Calculated properties

compound	space group	method	remark	energy of mixing from CaPdP and SrPdP in the Pmc21 structure [meV/atom]
orthorhombic ordered Sr₀.₂₅Ca₀.₇₅PdP	Pmm2, #25	MACE-MPA-0 (machine-learned potential)	doubtful: the cell and its end members may not have kept one structure	-8.066
Sr3CaPd4P4	Pmm2	PBEsol	doubtful: the cell and its end members may not have kept one structure	7.636